Simulation summary

r²SCAN gives intermetallic ScMgGa₃ (Cmcm) an unscreened Drude plasma frequency ħω_p of 4.29 eV, a smallest eigenvalue of the unscreened plasma frequency tensor of 2.19 eV, an energy of the lowest plasmon mode of 14.61 eV, a LSPR quality factor −ε′/ε″ (λ = 633 nm) of 0.08, a fraction of incident sunlight absorbed by an opaque specimen of 36 % and a fraction of daylight transmitted by a 10-nm-thick film of 17 %.
r²SCAN predicts that lithium sodium carbonate (P6̄) has a shortest C–O bond length of 1.28 Å, a shortest Li–O bond length of 1.86 Å and a shortest Na–O bond length of 2.33 Å.
r²SCAN shifted to the HSE06 gap predicts that potassium protactinium neptunium oxide (K₄Pa₃NpO₁₂) (Im3̄m) has a long-wavelength limit of the optical refractive index n∞ of 1.94, an optical permittivity ε_opt of 3.75, a real part of the complex refractive index at 589 nm of 1.98, an Abbe number (νd) of 33, an E_onset (direct absorption, α = 1/μm) of 4.33 eV and a calculated absorption onset energy minus bandgap of 1.12 eV.
r²SCAN+U predicts that La₄MnSi₃O₁₃ (P6₃) has a Mn atomic magnetic moment μ(Mn) of 4.34 μB.